Simulation summary

We ran r2SCAN+rVV10//rev-vdW-DF2 on atomic hydrogen adsorbed on ruthenium (0001) with chlorine preadsorbed at 6.9 atoms/nm² (surface cell area 1.02 nm²) (remark: the same calculation in rev-vdW-DF2 missed its lab check on clean surfaces) and found that its ΔEf (vs. H2(g)) is -0.39 eV and its adsorption energy difference from the bare surface (positive if weaker) is 0.33 eV.
We ran r2SCAN+rVV10//rev-vdW-DF2 on MoCp adsorbed on Mo(110) (remark: the same calculation in rev-vdW-DF2 missed its lab check) and found that its formation energy relative to Mo(s), CH4(g) and H2(g) is 5.26 eV.
We ran HSE06 on F_i in a melt-quenched a-InGaZnO4 model, dT/dt = -3 K/ps during the quench (at a site where it rests at charge -1 as a fluoride ion, with F bonded to Zn at 2.05 Å, Zn at 2.20 Å, In at 2.31 Å, In at 2.51 Å, Fermi level at the conduction band minimum, against ½F2) (remark: a learned potential made the glass; not checked against measurements; one site in one model; includes a lasting rearrangement of the glass) and found that its defect formation energy E^f[X^q] for q = -1 is -2.93 eV.